First-principles data

amorphous SiO₂ with a surface OH concentration of 4.1 × 10¹⁴ cm⁻², etch step (*O)3Si(OH) + HF(g) + NH3(g) → (*O)2SiF(OH) + *OH + NH3(g) (HF breaking the Si-O back bond, with NH3 as the proton's relay), at a site where one Si atom starts bonded to O at 1.59, O at 1.61, O at 1.64, O at 1.65 Å, 1.45 nm² cell by rev-vdW-DF2//r²SCAN+rVV10 (remark: r2SCAN+rVV10 missed its lab check on barriers; one patch of a glass that a learned potential made; one site of one small amorphous model; the surface is metastable, as it has a lower form) → activation barrier relative to the adsorbed state 0.90 eV, ΔE_TS (relative to the separated reactants) -0.91 eV, reverse barrier from the adsorbed products 1.20 eV, overall barrier including desorption (largest rise from any state to a later one) 0.90 eV